Calculations on a pair of substitutional Ru and S atoms on the Mo sublattice of Mo [Im-3m] (108-site supercell, pair separation 4.65 Å, ideal site separation 4.46 Å, 1 common host neighbor) with r2SCAN meta-GGA yield a shortest S-Mo interatomic distance of 2.53 angstrom and a distance of the sulfur atom from its nominal lattice position of 0.20 angstrom.

Calculations on As_Al in corundum (Al2O3) (total magnetic moment 1 μB for q = -3 and 0 μB for q = -4, metastable configuration at q = -3) with HISS (remark: one charge is never the lowest (negative U); an unsure charge correction; this method missed its lab check) yield a (3-/4-) thermodynamic transition level above the valence band edge of 7.28 eV and a (3-/4-) thermodynamic transition level below the conduction band edge of 2.17 eV.